Fe3Ag2Na4O6 (C2/c, monoclinic) | r2SCAN meta-GGA | magnetization M: 0.00 μ_B/atom
NiCu (P4/nmm, tetragonal) | DFT (PBE) | magnetization M: 0.21 μ_B/atom
Co6FeMn (P4/mmm, tetragonal), -0.8% strain applied along the [110] axis | DFT-LDA | magnetization M: 0.55 μ_B/atom
TiHfCr2N4 (P2/m, monoclinic), shear strain of +1.2% between the [100] and [010] directions | WC | magnetization M: 0.51 μ_B/atom
AlNiCoFe (P4mm, tetragonal) | DFT (PBE) | magnetization M: 1.10 μ_B/atom
SbNi6PO12 (F-43m, cubic) | r2SCAN meta-GGA | magnetization M: 0.50 μ_B/atom
Mn5Si3 (P6_3/mcm, hexagonal), keeping the Nb5Si3 lattice | DFT (PBEsol) | magnetization M: 1.77 μ_B/atom
AgCrZrTe4 (P2/m) | HSEsol | magnetization M: 0.42 μ_B/atom
NiPdPtRu (Pmmm, orthorhombic), keeping the FePtPdNi lattice | DFT (PBE) | magnetization M: 0.00 μ_B/atom
lithium iron(II) chloride (Cmmm, orthorhombic) | PBEsol+U | magnetization M: 0.57 μ_B/atom
Ga13Mn4Ca7 (Pm, monoclinic) | DFT (PBE) | magnetization M: 0.29 μ_B/atom
Ni3Pt3Pd2 (Pmmm, orthorhombic) | DFT (PBE) | magnetization M: 0.42 μ_B/atom
Mn3Ge (Pm-3m, cubic) | BLYP | magnetization M: 1.32 μ_B/atom [measured: Mn3Ge (D0_22, I4/mmm): saturation moment per atom 0.23 μB (298 K, composition Mn3.4Ge)]
NiPdPt2Fe2 (Cm, monoclinic) | DFT-LDA | magnetization M: 1.19 μ_B/atom
Ni6PtPd (P4/mmm, tetragonal) | DFT (PBEsol) (remark: doubtful) | magnetization M: 0.62 μ_B/atom
FeCo2Pd (P4mm) | WC | magnetization M: 1.63 μ_B/atom